1. S1 Te3 Zn4 [I-42m, no. 121]: r2SCAN formation energy from the elements -0.64 eV/atom